DFT results

RPBE//r²SCAN+rVV10 predicts that the ligand transfer F* + HBr → Br* + HF, which hands Br to a top Hf atom (originally bonded to 5 F and 3 O) on fluorinated monoclinic HfO2(-111), with 18.3 F per nm² (1.31 nm² cell) (remark: not checked against measurements; the starting site has a lower form; the surface is metastable, as it has a lower form) has an adsorption energy before reaction (negative if bound) of 0.28 eV and a reaction energy (from the separated reactants to the separated products, in the surface's lowest form found) of 0.65 eV.
LAK on r²SCAN geometries gives an O atom (bonded to 1 In and 2 Ga; 3.83 Å from the defect) at interstitial H (charge +1; as a hydroxyl; nearest metals Ga at 2.4 Å, Ga at 2.6 Å, Ga at 2.9 Å, Ga at 2.9 Å and In at 3.1 Å) in amorphous indium gallium oxide with an atomic In:Ga ratio of 1:5 (remark: such values missed their lab check; a learned potential made the glass; includes a lasting rearrangement of the glass) a quadrupole coupling C_Q of ¹⁷O of 3.74 MHz.
harmonic transition-state theory on r²SCAN+rVV10//rev-vdW-DF2 gives SiH(CH3)3* → SiH(CH3)2* + CH3* on Ir(111) precovered with 11.6 F atoms/nm² (1.03 nm² cell) (remark: the same calculation in rev-vdW-DF2 missed its lab check on clean surfaces' barriers; an adsorbed state may be short-lived; only an estimate, as no saddle converged; may be too fast, as any rise to the separated fragments isn't counted) a log10 of the forward rate constant in s⁻¹ (200 °C) of 6.5, a log10 of the forward rate constant in s⁻¹ (300 °C) of 7.2 and a log10 of the forward rate constant in s⁻¹ (400 °C) of 7.8.
r2SCAN predicts that Ir_Pb in PZT 50/50 (space group R3m, no. 160) (on the 3a site with 9 O neighbours at a mean 2.77 Å) has a distance from the Ir atom to its nearest neighbour, O (charge +4) of 1.92 Å, a displacement of the Ir atom from the lattice site (charge +4) of 0.53 Å, a distance from the Ir atom to its nearest neighbour, O (charge +2) of 1.90 Å, a displacement of the Ir atom from the lattice site (charge +2) of 1.38 Å, a distance from the Ir atom to its nearest neighbour, O (charge +1) of 1.97 Å and a displacement of the Ir atom from the lattice site (charge +1) of 1.36 Å.
r²SCAN on r²SCAN+rVV10 geometries gives a hydrogen ion (proton) bound to O at the 180° ferroelectric domain wall on (110) in polar orthorhombic (Pca2₁) Hf0.5Zr0.5O2 (with the tetragonal pattern reversed and the polar layers in register, cations ordered in planes that alternate along c, charge +1, defect at (0.25, 0.75, 0.25) of the non-polar parent's cell, 3-fold O site, one defect per 74 Å² of wall) (remark: not checked against measurements; uncorrected for its images' field, which can attract the wall) a binding energy to the wall (positive if they attract) of 0.149 eV and a size of its energy difference between the two domains of 0.000 eV.
BEEF-vdW on rev-vdW-DF2 geometries predicts that an ordered monolayer of the sulfonic acid C6H6O3S (R-SO3H → RSO3* + H*, R = phenyl, H* on a surface anion) on bare (110)-oriented RuO2 surface (2.55 molecules per nm², 1 per cell) (remark: not checked against measurements; r2SCAN+rVV10's magnetism here may be an artefact) has a work function of the uncoated surface of 5.78 eV.
transition-state theory on HSE06-D3(BJ)//r²SCAN+rVV10 with a ωB97M-V cluster correction predicts that the reaction O-InEt2* + NH3 → O-InEt(NH2)* + C2H6 (co-reactant's ligand exchange; following O-H* + InEt3 → O-InEt2* + C2H6; the grafted In is bonded to one O and one OH of the surface) on SiO2(101) (α-cristobalite, 4.9 single silanols/nm²) (1.63 nm² cell) (remark: r2SCAN+rVV10 missed its lab check on barriers; a lower path may exist) has a log10 of the rate of crossing the barrier in s⁻¹ (from the gas at 1 Torr, per free site, 100 °C) of -3.5, a log10 of the rate of crossing the barrier in s⁻¹ (from the gas at 1 Torr, per free site, 200 °C) of -2.2, a log10 of the rate of crossing the barrier in s⁻¹ (from the gas at 1 Torr, per free site, 300 °C) of -1.3, a log10 of the rate of crossing the barrier in s⁻¹ (from the gas at 1 Torr, per free site, 400 °C) of -0.7, a log10 of the rate constant of crossing the barrier in s⁻¹ (from the adsorbed state, 100 °C) of -2.8 and a log10 of the rate constant of crossing the barrier in s⁻¹ (from the adsorbed state, 200 °C) of 0.5.
HISS predicts that C_O-V_O in α-aluminum oxide (space group R-3c, no. 167) (net spin 0 μB at charge +2 and 1 μB at charge +1, in a metastable form at charge +1) (remark: it has rearranged away from the named sites; a lower electronic state was found; the carrier changes its orbital on the way; such barriers missed their lab check, and real ones can be far lower) has a Marcus capture barrier (electron capture at charge +2) of 0.73 eV.
HSE06 gives Si on Ga's site with added H near the interface of SiO2 on the polar faces of GaN (3.3 Å into the GaN from interface 1, the Ga face, (0001), of GaN against SiO2) (remark: one site in one model; its depth differs with its charge; not checked against measurements) a binding energy (positive if bound) relative to a free H atom (charge +1 before and after) of 0.96 eV.
rev-vdW-DF2 predicts that HI_ads → H_ads + I_ads on Ni2Al3(10-11), Al-terminated (remark: not checked against measurements) has a reaction energy (each species adsorbed separately) of -2.22 eV.
HSE06 predicts that Cr_Pb in galena (lead(II) sulfide) (space group Fm-3m, no. 225) (with the pure elements as reservoirs) (remark: a hybrid suits this metal reservoir poorly; not checked against measurements) has a formation energy with Fermi level in mid gap of -0.33 eV, a most stable charge with Fermi level in mid gap of 0.00 e, a formation energy with Fermi level at valence band top (charge +1) of -0.61 eV and a formation energy with Fermi level at valence band top (charge 0) of -0.33 eV.
r2SCAN gives an O atom (bonded to 3 Ga; 3.17 Å from the defect) at an O vacancy (charge +2; the missing O was bonded to 3 Ga; nearest metals Ga at 2.4 Å, Ga at 2.7 Å, Ga at 2.8 Å, Ga at 3.0 Å and Ga at 3.0 Å) in Ga2O3 in the amorphous state (remark: not checked against measurements; a learned potential made the glass; without the cell's charged background, about 0.2 eV higher per unit of positive charge; with the core hole its sign may differ) an initial-state O 1s binding-energy shift (relative to its element's mean in the defect-free film) of -0.14 eV and an initial-state O 1s binding-energy shift (relative to the same atom without the defect) of 0.12 eV.
r²SCAN on r²SCAN+rVV10 geometries gives an O atom (in C3H8AlO2; bonded to H and Al) of the adsorbed product of the step O-AlMe(OiPr)* + H2O → O-Al(OH)(OiPr)* + CH4 (earlier: AlMe2(OiPr) monomer binds at O-H and loses Me as CH4) on amorphous Ta2O5 with 4.7 OH per nm² (coverage 0.79 per nm²) (remark: one small patch, and a learned potential made the glass; the surface is metastable, as it has a lower form; the product may have lower forms) a Bader charge of O (ground state) of -1.45 e, a Bader charge of O (with the core hole, counting its charge) of -0.87 e and an adsorbate's gain of Bader electrons with the core hole (which overstates the charge transfer) of 0.12.
r2SCAN predicts that B trapped at a vacancy of Al in TiAlN2 (space group I41/amd) (B next to 3 N, one Ti atom moved from its own site to a site of Al, including the vacancy's formation, B taken from α-rhombohedral B, removed Al referred to the pure element) (remark: not checked against measurements) has a solution energy (without zero-point energy) of 2.67 eV.
RPBE on rescaled r²SCAN geometries predicts that one sulfur atom captured by a single vacancy in titanium (space group P63/mmc, no. 194) (vacancies in equilibrium, under 1 bar each of H2S and H2, if no compound forms) (remark: not checked against measurements; beyond the dilute limit, so only a formal value) has a log10 of the solubility in S atoms per host atom (100 °C) of 5.4, a log10 of the solubility in S atoms per host atom (400 °C) of 2.2 and a log10 of the solubility in S atoms per host atom (800 °C) of 0.9.
r²SCAN+rVV10 predicts that fluorinated monoclinic ZrO2(001), with 7.5 bridging F per nm², after replacing 2.8 O per nm² by 2 F each (1.07 nm² cell) (remark: a rebuilt layer, which a real surface needn't reach) has a shift of the vacuum level from the unmodified surface (against the potential deep in the slab) of 0.95 eV.